DFT results

When InAuS$_{2}$ (space group P4$_{2}$/m, no. 84) is calculated with HSE06, the theoretical smallest direct gap is 4.022 eV.